PBEsol gives a neutral Se vacancy (site 3 of 3) in a sheet of Zr2Se3Te (24-atom cell) (remark: doubtful) a work function φ of 4.86 eV. HSE06+D3(BJ) gives a 2D form of Hf3 Pt1 S4 Te4 [#10] (1L) a work function φ of 4.89 eV. PBEsol predicts that calcium at the rubidium position in Cl1 I1 Rb1 [#2] (on 1 of 10 sublattice sites) has a substitutional energy of -1.26 eV. LDA predicts that Te5S [P1] (remark: doubtful: the gap is so narrow that the bands may be crossed or inverted) has a calculated electronic band gap of 0.03 eV. r2SCAN gives Ni substituting for Cu in Rh3CuAl4 [Pmmm] (1 in 4) a substitutional energy of -0.70 eV. WC predicts that Ni1 P1 Y2 [#38] has a density of electronic states g(E) within roughly 0.2 eV on either side of the Fermi level of 0.830 states/eV per atom and a mean magnitude of the group velocity on the Fermi surface of 2.320 10⁵ m/s. r2SCAN gives Ag2 Cd1 S2 Se1 Sn1 Te1 [#8] a calculated electronic band gap of 0.20 eV. HSE06 predicts that Co2Ag3Al3 [Cm] has a calculated electronic band gap of 0.00 eV. PBEsol gives Rb2CdSnCl6 [R-3] a calculated lowest direct bandgap of 2.590 eV. SevenNet-0 (machine-learned potential) gives the (10-10) surface of Sc3RhAl3Sn2 [P-62m] (6.0 Å film) a γ_surf of 1.03 J/m². optB88-vdW gives a (101)-oriented surface of Nb2 O6 Ta1 [#136] (8.6 Å slab) (remark: doubtful: it includes the strain energy of another functional's geometry) a γ_surf of 1.79 J/m². r²SCAN+SOC gives the (010) surface of ZrTe2 [C2/m] (3.9 Å film) a calculated lowest direct bandgap of 0.708 eV. BLYP predicts that a (110)-oriented surface of Ru1 Ta5 [#123] (11.3 Å slab) has a density of electronic states g(E) within roughly 0.2 eV on either side of the Fermi level of 1.001 states/eV per atom. MS-B86bl predicts that rhodium at the tin position in Cu2 Se4 Sn1 Zn1 [#121] (on 1 of 4 sublattice sites) (remark: doubtful: it includes the strain energy of another functional's geometry) has a substitutional energy of 1.40 eV. PBEsol predicts that chromium at the iron position (site 4 of 5) in Co1 Fe5 Mn1 Ni5 [#99] (20% Cr doping) has a length of lattice vector a of 2.443 Å, a cell parameter along the c axis of 21.29 Å, an average of the 12 shortest interatomic distances from the doping site of 2.474 Å and a ΔV/V (per-atom volumes) of -0.201 %. PBEsol gives a (100)-oriented surface of Nb1 Rh5 [#65] (3.8 Å slab) a density of electronic states g(E) within roughly 0.2 eV on either side of the Fermi level of 1.831 states/eV per atom. mBEEF gives Sn substituting for Te (4-fold site) in Ga2Te5 [I4/m] (1 in 20) (remark: doubtful: it includes the strain energy of another functional's geometry) a substitutional energy of -0.05 eV. rev-vdW-DF2 predicts that a 2D form of Se3 Zr1 [#11] (1L) has an EA of 5.11 eV. LDA gives a (110)-oriented surface of Ba1 Sr1 Te2 [#123] (13.6 Å slab) an EA of 2.95 eV. r2SCAN gives selenium at the sulfur position (site 1 of 2) in C1 S3 Y4 [#139] (on 1 of 12 sublattice sites) a density of electronic states g(E) within roughly 0.4 eV on either side of the Fermi level of 0.294 states/eV per atom. MACE-MPA-0 (machine-learned potential) predicts that a (010)-oriented surface of Hf2 Nb1 O8 Ti1 [#65] (10.2 Å slab) has a γ_surf of 0.72 J/m². HSEsol predicts that neutral antisite antimony on the tin sublattice in Sb1 Sn4 Sr3 [#140] (32-atom host supercell) has a density of electronic states g(E) within roughly 0.4 eV on either side of the Fermi level of 0.387 states/eV per atom. mBEEF predicts that Ag1 In1 Ti1 Zn1 [#99] has a density of electronic states g(E) within roughly 0.4 eV on either side of the Fermi level of 0.542 states/eV per atom. r²SCAN+D3(BJ) predicts that a neutral missing arsenic atom (site 3 of 4) in As8 Te3 [#12] (33-atom host supercell) has a density of electronic states g(E) within roughly 0.4 eV on either side of the Fermi level of 0.319 states/eV per atom.